Q: What does PET-OMat-S (machine-learned potential) give for Pt6Si3Ge (C2/m)?
A: The volume per atom is 15.6 Å³/atom.

Q: What does MACE-MPA-0 (machine-learned potential) give for a (100) slab of IrCoGeSi (P2_1) (slab thickness = 4.6 Å)?
A: The γ_surf is 1.21 J m⁻².

Task: estimate the DFT (PBE) result for a (10-11) slab of Ti3O2 (R-3c) (slab thickness = 8.4 Å) (remark: doubtful: it includes the strain energy of another functional's geometry).
Answer: γ_surf 1.66 J m⁻²

Q: What does DFT (LDA) give for the point defect Hf_Mo in MoCrC2 (P6_3/mmc) (1 in every 8 substituted)?
A: The DOS near E_F (about ±0.4 eV) is 0.405 states/eV per atom.

Q: What does DFT (r2SCAN) give for Cu3Al (Pmmn)?
A: The DOS near E_F (about ±0.2 eV) is 0.306 states/eV per atom.

Q: What does AM05 give for MgCd4HgS6 (Cm)?
A: The harmonic average of the effective mass of holes over crystal directions is 0.380 m0.

Q: What does r2SCAN+D4 give for SrHF (F-43m)?
A: The highest zone-center phonon frequency of the computed cell is 947.9 cm^-1 and the mixing enthalpy with respect to Fm-3m SrF2 and Fm-3m SrH2 is 11.74 meV atom⁻¹.

Task: estimate the DFT (PBE) result for the point defect In_Zn in Cd2ZnS2Se (P3m1) (1 in every 4 substituted).
Answer: substitutional energy 0.75 eV

Task: estimate the DFT (PBEsol) result for a (001) slab of orthorhombic PdGe (slab thickness = 9.3 Å).
Answer: DOS near E_F (about ±0.2 eV) 0.488 states/eV per atom

Task: estimate the DFT (PBEsol) result for a (100) slab of Ag2CuSb (Pmn2_1) (slab thickness = 9.2 Å).
Answer: γ_surf 0.69 J m⁻²

Q: What does DFT (PBEsol) give for the point defect Fe_Ti in BaSrTi2O6 (I4mm) (1 in every 6 substituted)?
A: The substitutional energy is 6.39 eV.

Q: What does DFT (r2SCAN) give for the neutral point defect v_O (3-fold site) in HfO2 (Pca2_1) (Hf-rich limit, 24-atom supercell) (remark: doubtful: it includes the strain energy of another functional's geometry)?
A: The defect formation enthalpy ΔH_f is 1.17 eV.

Task: estimate the DFT (LDA) result for a (10-10) slab of B8 MgTe (slab thickness = 10.9 Å).
Answer: γ_surf 0.60 J m⁻²

Task: estimate the PET-MAD-S 1.6 (machine-learned potential) result for a (010) slab of TaW (Cmmm) (slab thickness = 13.7 Å).
Answer: γ_surf 2.91 J m⁻²

Q: What does DFT (LDA) give for Si2CO6 (C2)?
A: The bulk modulus is 84 GPa.

Q: What does DFT (PBE) give for a (11-20) slab of CuPt-ordered InAlP2 (slab thickness = 10.1 Å)?
A: The E_vac − E_VBM is 5.45 eV.

Task: estimate the SevenNet-l3i5 (machine-learned potential) result for a (100) slab of ferroelectric orthorhombic ZrO2 (slab thickness = 7.8 Å).
Answer: γ_surf 1.03 J m⁻²
As measured, ZrO2 (monoclinic, P21/c) has a mean surface energy of 2.9 J/m² (surface enthalpy, hydrated surface, averaged over facets, calorimetry on nanoparticles).

Q: What does LDA+U give for a (100) slab of ZrTiO4 (I-4m2) (slab thickness = 3.9 Å)?
A: The E_vac − E_CBM is 3.50 eV.

Task: estimate the DFT (PBE) result for BaYCu2O5 (P4/mmm).
Answer: DOS near E_F (about ±0.4 eV) 0.449 states/eV per atom

Q: What does DFT (r2SCAN) give for TiMoN2 (Pmm2)?
A: The DOS near E_F (about ±0.4 eV) is 0.113 states/eV per atom.

Task: estimate the PBE+D3(BJ) result for InSb3Se2Te4 (Pm).
Answer: ΔE_f -0.21 eV per atom

Q: What does DFT (LDA) give for the (11-20) surface of V2CO (R-3m) (4.4 Å film)?
A: The γ_surf is 2.93 J m⁻².

Task: estimate the DFT (PBEsol) result for FeWCoNi (Cmme).
Answer: DOS near E_F (about ±0.4 eV) 0.860 states/eV per atom, DOS spin polarization near E_F -22.86 %, maximum atom-resolved spin moment 1.679 μB and mixing enthalpy with respect to Pmmm W2CoNi and Pmmm Fe2CoNi -79.38 meV atom⁻¹

Q: What does PET-OMat-S+D3(BJ) (machine-learned potential) give for the point defect Cu_Zn (site 1 of 2) in MgZn2S3 (R3m) (1 in every 8 substituted)?
A: The substitutional energy is 1.73 eV.